Formula, Space group, Theory, Result
melilite-type Y2Be2GeO7, -, r2SCAN, Fröhlich coupling constant α for electrons 2.13; electron polaron binding energy 152 meV; electron polaron mass 0.82 m₀; mean LO phonon frequency ωLO 69 meV
SrScO(BO3), Pnma, r2SCAN, Fröhlich coupling constant α for electrons 5.24; electron polaron binding energy 391 meV; valence-band Fröhlich constant 5.15; hole-polaron binding energy Eb 371 meV; mean LO phonon frequency ωLO 68 meV